Task: estimate the DFT (r2SCAN) result for a Ga atom (bonded to 4 O; 3.82 Å from the defect) at an O vacancy holding two H (charge 0; as two H on metals; the missing O was bonded to 2 In, 1 Ga and 1 Zn; nearest metals Ga at 2.2 Å, Zn at 2.2 Å, In at 2.2 Å, In at 2.3 Å and In at 3.6 Å) in amorphous In-Ga-Zn oxide (In:Ga:Zn = 10:1:1) (remark: not checked against measurements; a learned potential made the glass; with the core hole its sign may differ).
Answer: initial-state Ga 1s binding-energy shift (relative to its element's mean in the defect-free film) 0.13 eV and initial-state Ga 1s binding-energy shift (relative to the same atom without the defect) -0.02 eV